compound & system & method & remark & result \\
\hline
amorphous InGaZnO4 with 6.9 OH per nm² & band of the umbrella of CH3 bonded to Sn (2 modes per cell) at the reacting site after the step O-SnMe3* + H2O → O-SnMe2(OH)* + CH4 (earlier: SnMe4 binds at O-H and loses Me as CH4), 1.2 nm² cell & DFT-PBEsol & such values missed their lab check in r2SCAN+rVV10; one small patch, and a learned potential made the glass; another conformer than in r2SCAN+rVV10; the product may have lower forms & intensity-weighted ⟨ν̃_harm⟩ 1152 1/cm \\
hydroxylated (101) face of α-cristobalite SiO$_2$ with 4.9 OH nm⁻² present as single silanols & band of the Si-O stretch of OH bonded to Si (mixed with the bend of OH bonded to Si; motion of the slab's own bonds; the lower in wavenumber of 2 such; one mode per cell) at the reacting site after the step O-H* + Hf(MeCp)2Me(OMe) → O-Hf(MeCp)2Me* + MeOH, 1.6 nm² surface cell & r2SCAN+rVV10 & such values missed their lab check in r2SCAN+rVV10; the product may have lower forms & harmonic frequency ω 925 1/cm \\
a-Si$_3$N$_4$ surface model with NH$_2$ and NH terminations (areal densities of 4.3 and 4.3 nm⁻², respectively) & band of the Si-N stretch of NH bonded to Hf and Si (mixed with the bend of NH bonded to Hf and Si; one mode per cell) at the reacting site after the step N-H* + HfCl4 → N-HfCl3* + HCl, 1.2 nm² surface cell & r2SCAN+rVV10 & such values missed their lab check in r2SCAN+rVV10; one small patch, and a learned potential made the glass; the product may have lower forms & harmonic frequency ω 873 1/cm \\